Computed values

Q: What does PBEsol give for Mg<sub>6</sub>TeSeO<sub>12</sub> [R-3]?
A: The mean electronic relative permittivity is 3.409, the long-wavelength refractive index (mean over directions) is 1.846 and the birefringence (extraordinary less ordinary index) is -0.011.

Q: What does LDA give for Li<sub>3</sub>PSeS<sub>3</sub> [Cm]?
A: The mean electronic relative permittivity is 4.793 and the long-wavelength refractive index (mean over directions) is 2.189.

Task: estimate the PBE result for Al<sub>2</sub>LuLaO<sub>6</sub> [I-42m].
Answer: mean electronic relative permittivity 4.498, long-wavelength refractive index (mean over directions) 2.121 and birefringence (extraordinary less ordinary index) 0.073

Task: estimate the PBEsol result for AlInCu<sub>2</sub>O<sub>4</sub> [C2/m] (remark: doubtful).
Answer: mean electronic relative permittivity 5.486 and long-wavelength refractive index (mean over directions) 2.342

Task: estimate the LDA result for Rb<sub>2</sub>TeBr<sub>3</sub>Cl<sub>3</sub> [Fmm2].
Answer: mean electronic relative permittivity 4.318 and long-wavelength refractive index (mean over directions) 2.078

Task: estimate the PBEsol result for TlKO [C2/m].
Answer: mean electronic relative permittivity 5.183 and long-wavelength refractive index (mean over directions) 2.277

Q: What does LDA give for AlGe<sub>2</sub>TaO<sub>8</sub> [I-4m2]?
A: The mean electronic relative permittivity is 4.512, the long-wavelength refractive index (mean over directions) is 2.124 and the birefringence (extraordinary less ordinary index) is 0.173.

Q: What does PBE give for Ba4SnPbO8 [P2/m]?
A: The mean electronic relative permittivity is 4.676 and the long-wavelength refractive index (mean over directions) is 2.162.

Task: estimate the PBE+D3(BJ) result for Sb2SSeTe [R3m] (remark: doubtful).
Answer: mean electronic relative permittivity 32.43 and long-wavelength refractive index (mean over directions) 5.695

Q: What does PBE give for Hf<sub>3</sub>CeO<sub>8</sub> [Pm-3m]?
A: The mean electronic relative permittivity is 5.957, the long-wavelength refractive index (mean over directions) is 2.441 and the birefringence (extraordinary less ordinary index) is 0.000.

Task: estimate the PBEsol result for InAl<sub>2</sub>Ga<sub>3</sub>N<sub>6</sub> [P31m].
Answer: mean electronic relative permittivity 5.725, long-wavelength refractive index (mean over directions) 2.393 and birefringence (extraordinary less ordinary index) 0.029

Task: estimate the LDA result for Ba4SeS7 [P1] (remark: doubtful).
Answer: mean electronic relative permittivity 6.258 and long-wavelength refractive index (mean over directions) 2.502

Q: What does PBEsol give for Zn<sub>3</sub>CdMg<sub>2</sub>O<sub>6</sub> [Cm] (remark: doubtful)?
A: The mean electronic relative permittivity is 4.438 and the long-wavelength refractive index (mean over directions) is 2.107.

Task: estimate the RPBE result for HgCd<sub>2</sub>MgTe<sub>4</sub> [Cm] (remark: doubtful).
Answer: mean electronic relative permittivity 8.395 and long-wavelength refractive index (mean over directions) 2.897

Q: What does PBEsol give for Cd<sub>2</sub>CaC<sub>3</sub>N<sub>6</sub> [C2/m]?
A: The mean electronic relative permittivity is 4.181 and the long-wavelength refractive index (mean over directions) is 2.045.

Q: What does PBE give for AlGaB<sub>4</sub>N<sub>6</sub> [P3m1]?
A: The mean electronic relative permittivity is 5.088 and the long-wavelength refractive index (mean over directions) is 2.256.